Computed values

According to r2SCAN meta-GGA, W3Mo4 intermetallic (space group #42) (+1.6% axial strain in the [001] direction) has a maximum first-shell bond length around tungsten of 2.767 Å and a mean strain normal to the load axis of -0.470 %.
At the r2SCAN meta-GGA level, Ta5W2 (space group C2/m) (-1.5% biaxial strain in the (001) plane) shows a maximum first-shell bond length around tungsten of 2.816 Å and an out-of-plane strain ε_⊥ for the (001) orientation of 1.426 %.
According to r2SCAN meta-GGA, WIrO4 (tungsten iridium oxide) (space group #65) (-0.5% (100) biaxial strain) has a maximum first-shell bond length around tungsten of 2.006 Å and an out-of-plane strain ε_⊥ for the (100) orientation of 0.274 %.
According to r2SCAN meta-GGA, MnRh2WO8 (manganese rhodium tungsten oxide) (space group #65) has a maximum first-shell bond length around tungsten of 1.934 Å.
At the r2SCAN meta-GGA level, W3MoO12 (space group Pmm2) (at 12 GPa) shows a maximum first-shell bond length around tungsten of 1.874 Å and a volumetric strain of -5.968 %.
At the r2SCAN meta-GGA level, CrNbMo2W2C6 (space group #8) (-3.6% (001) biaxial strain) shows a maximum first-shell bond length around tungsten of 2.151 Å and an out-of-plane strain ε_⊥ for the (001) orientation of 2.564 %.
At the r2SCAN meta-GGA level, Hf2W2N3 (hafnium tungsten nitride) (space group #44) (-2% (010) biaxial strain) shows a maximum first-shell bond length around tungsten of 2.269 Å and an out-of-plane strain ε_⊥ for the (010) orientation of 0.985 %.
At the DFT (PBEsol) level, WIrCo2 intermetallic (space group #63) (-0.8% (010) biaxial strain) shows a maximum first-shell bond length around tungsten of 2.685 Å and an out-of-plane strain ε_⊥ for the (010) orientation of 0.598 %.
According to r2SCAN meta-GGA, Sr2W3O8 (space group C2/m) (-1.2% biaxial strain in the (010) plane) has a maximum first-shell bond length around tungsten of 2.132 Å and an out-of-plane strain ε_⊥ for the (010) orientation of 0.874 %.
At the r2SCAN meta-GGA level, W2S3 (tungsten sulfide) (space group #11) (+1% (001) biaxial strain) shows a maximum first-shell bond length around tungsten of 2.831 Å and an out-of-plane strain ε_⊥ for the (001) orientation of -0.650 %.
At the r2SCAN meta-GGA level, SnWO5 (tin tungsten oxide) (space group #5) (+1% axial strain in the [010] direction) shows a maximum first-shell bond length around tungsten of 2.116 Å and a mean strain normal to the load axis of -0.283 %.
At the HSE06 hybrid DFT level, Sr2MnWO6 (strontium manganese tungsten oxide) (space group #14) (+0.8% (100) biaxial strain) (remark: not the ground state) shows a maximum first-shell bond length around tungsten of 1.920 Å and an out-of-plane strain ε_⊥ for the (100) orientation of -0.632 %.
According to r2SCAN meta-GGA, NbW5Mo intermetallic (space group #42) (-2% (010) biaxial strain) has a maximum first-shell bond length around tungsten of 3.225 Å and an out-of-plane strain ε_⊥ for the (010) orientation of 1.677 %.
According to r2SCAN meta-GGA, W3Mo2 intermetallic (space group #69) (+0.75% axial strain in the [001] direction) has a maximum first-shell bond length around tungsten of 2.751 Å and a mean strain normal to the load axis of -0.224 %.
At the r2SCAN meta-GGA level, Mo2WPt6Cu3 (space group Cmmm) (+1% biaxial strain in the (001) plane) shows a maximum first-shell bond length around tungsten of 2.802 Å and an out-of-plane strain ε_⊥ for the (001) orientation of -1.236 %.
At the r2SCAN meta-GGA level, beta-WB (space group Cmcm) shows a maximum first-shell bond length around tungsten of 2.482 Å.
According to r2SCAN meta-GGA, TiWNi2Si2 (titanium tungsten nickel silicide) (space group #11) (at a pressure of 5 GPa) has a maximum first-shell bond length around tungsten of 3.205 Å and a volumetric strain of -2.128 %.
At the r2SCAN meta-GGA level, WInO4 (tungsten indium oxide) (space group #65) (-1% axial strain in the [010] direction) shows a maximum first-shell bond length around tungsten of 2.035 Å and a mean strain normal to the load axis of 0.227 %.